DFT-LDA run on LuAuGe in No. 186 finished: E_f = -0.84 eV atom⁻¹
DFT (PBEsol) run on SnPbSSe in No. 156, periodic 2/2 multilayer finished: E_f = -0.43 eV atom⁻¹